| Formula | Space group | Method | Result |
|---|---|---|---|
| SnPb3Se2Te2 | R3m | GGA-PBEsol | Hill shear modulus 29.17 GPa; Young's modulus (Voigt–Reuss–Hill average) 73.11 GPa; elastic stiffness constant C11 86.80 GPa; elastic stiffness constant C12 23.59 GPa; elastic stiffness constant C13 38.24 GPa |
| Be2Cd2STe3 | P-4m2 | MACE-MPA-0 (machine-learned potential) | Hill shear modulus 15.61 GPa; Young's modulus (Voigt–Reuss–Hill average) 42.44 GPa; elastic stiffness constant C11 74.43 GPa; elastic stiffness constant C12 25.13 GPa; elastic stiffness constant C13 44.79 GPa; elastic stiffness constant C33 84.23 GPa |
| PdCaTe | I41md | PET-OMAD-S (machine-learned potential) | Hill shear modulus 17.23 GPa; Young's modulus (Voigt–Reuss–Hill average) 47.51 GPa; elastic stiffness constant C11 86.53 GPa; elastic stiffness constant C12 38.33 GPa; elastic stiffness constant C13 55.68 GPa; elastic stiffness constant C33 145.6 GPa |
| GaZnCu6 | P-6m2 | PET-MAD-S 1.6 (machine-learned potential) | Hill shear modulus 55.94 GPa; Young's modulus (Voigt–Reuss–Hill average) 146.7 GPa; elastic stiffness constant C11 212.1 GPa; elastic stiffness constant C12 106.2 GPa; elastic stiffness constant C13 73.20 GPa; elastic stiffness constant C33 237.9 GPa |
| AlNi2La2Si | P4mm | PET-OMat-S (machine-learned potential) | Hill shear modulus 21.13 GPa; Young's modulus (Voigt–Reuss–Hill average) 56.29 GPa; elastic stiffness constant C11 113.1 GPa; elastic stiffness constant C12 24.47 GPa; elastic stiffness constant C13 41.23 GPa; elastic stiffness constant C33 69.51 GPa |
| Ba2SrHf2O7 | I4/mmm | PET-MAD-S 1.6 (machine-learned potential) | Hill shear modulus 77.01 GPa; Young's modulus (Voigt–Reuss–Hill average) 193.2 GPa; elastic stiffness constant C11 282.9 GPa; elastic stiffness constant C12 60.67 GPa; elastic stiffness constant C13 65.70 GPa; elastic stiffness constant C33 231.7 GPa |
| ordered Mg0.5Cd0.5O | R3m | MACE-MPA-0 (machine-learned potential) | Hill shear modulus 31.37 GPa; Young's modulus (Voigt–Reuss–Hill average) 84.85 GPa; elastic stiffness constant C11 142.2 GPa; elastic stiffness constant C12 64.33 GPa; elastic stiffness constant C13 65.17 GPa; elastic stiffness constant C33 197.8 GPa |
| NiK2Cl4 | P4/mmm | PET-OMAD-S (machine-learned potential) | Hill shear modulus 7.51 GPa; Young's modulus (Voigt–Reuss–Hill average) 19.02 GPa; elastic stiffness constant C11 29.11 GPa; elastic stiffness constant C12 3.10 GPa; elastic stiffness constant C13 8.82 GPa; elastic stiffness constant C33 22.19 GPa |
| AlB2N2P | I-4m2 | PET-OMAD-S (machine-learned potential) | Hill shear modulus 161.1 GPa; Young's modulus (Voigt–Reuss–Hill average) 382.8 GPa; elastic stiffness constant C11 428.8 GPa; elastic stiffness constant C12 35.97 GPa; elastic stiffness constant C13 130.6 GPa; elastic stiffness constant C33 392.0 GPa |
| Al2Ga2TeSe2S | Pm | LDA | Hill shear modulus 17.27 GPa; Young's modulus (Voigt–Reuss–Hill average) 43.28 GPa; maximum zone-centre phonon frequency ω_max of the modelled cell 406.9 cm^-1; ν_VRH 0.253 |
| Ca4PTe2Cl | I4/mmm | PET-OMAD-S (machine-learned potential) | Hill shear modulus 23.65 GPa; Young's modulus (Voigt–Reuss–Hill average) 58.46 GPa; elastic stiffness constant C11 97.63 GPa; elastic stiffness constant C12 15.02 GPa; elastic stiffness constant C13 17.26 GPa; elastic stiffness constant C33 51.37 GPa |
| In3GaS4 | Pm | PET-OMAD-S (machine-learned potential) | Hill shear modulus 19.32 GPa; Young's modulus (Voigt–Reuss–Hill average) 47.74 GPa; maximum zone-centre phonon frequency ω_max of the modelled cell 335.1 cm^-1; E_mix (ref. InS and GaS, both Pnnm) 10.46 meV per atom; ν_VRH 0.235; aggregate compressional wave velocity VP 3.328 km s⁻¹ |